Calculated properties

perovskite CaMnO₃ (No. 62) by PBE (remark: not the ground state) => net spin moment 0.60 μB per atom
tin oxide (SnO) (No. 31), 2D sheet, 2-layer slab by LDA => ionisation energy 5.45 eV [expt.: SnO (P4/nmm): ionisation energy 4.65 eV (film, p-type, measured in air, photoelectron spectroscopy in air)]